Calculated properties

With HSE06@PBE, we obtain for a thin (110)-oriented layer of BP (about 8 Å thick) an ionization energy of 6.1 eV. Calculations on the (110) surface of zinc-blende InSb (18.8 Å film) with DFT-r2SCAN yield an ionization energy of 4.7 eV. As measured, the (110) surface of InSb (F-43m) has an ionisation energy of 4.77 eV (single crystal, (110) face, photoelectric threshold). Calculations on the (11-20) surface of CdHgTe2 in R3m (6.9 Å film) with DFT-PBEsol yield an ionization energy of 5.1 eV. With PBEsol+D3(BJ), we obtain for a 2D form of BiSbTe3 in R3m (2 layers) (remark: doubtful) an ionization energy of 4.8 eV. With DFT-PBE, we obtain for the (11-20) surface of AlIn2Sb3 in P3m1 (6.7 Å film) an ionization energy of 4.6 eV. With DFT-PBEsol, we obtain for the (11-20) surface of InGa4As4Sb in R3m (8.3 Å film) an ionization energy of 4.8 eV. Calculations on a sheet of Hf2ZrSe6 with PW91 yield an ionization energy of 5.7 eV. Calculations on the (010) surface of AlIn2P3 in Cc (10.5 Å film) with r2SCAN+D3(BJ) yield an ionization energy of 5.5 eV. Calculations on the (11-20) surface of Zn2MgO3 in P3m1 (8.2 Å film) with r2SCAN+D3(BJ)-ATM yield an ionization energy of 5.8 eV. Calculations on the (11-20) surface of Sc2OSeTe in R3m (5.5 Å film) with DFT-PBEsol yield an ionization energy of 5.1 eV. Calculations on the (11-20) surface of ordered AlP0.5As0.5 in P3m1 (9.9 Å film) with vdW-DF-C09 yield an ionization energy of 5.5 eV. With DFT (LDA), we obtain for the (010) surface of α-La2S3 (6.1 Å film) an ionization energy of 5.2 eV. Calculations on a 2D form of MoAsBr in R3m (1 layer) with r2SCAN+rVV10 (remark: doubtful) yield an ionization energy of 6.2 eV. With DFT (LDA), we obtain for the (001) surface of Ta2O5 in C2/m (3.4 Å film) an ionization energy of 5.5 eV. Calculations on a thin (0001)-oriented layer of SiO2 (about 7 Å thick) with DFT-PBE yield an ionization energy of 8.5 eV. With DFT-PBEsol, we obtain for the (110) surface of LaNaS2 in I4_1/amd (4.1 Å film) an ionization energy of 4.9 eV.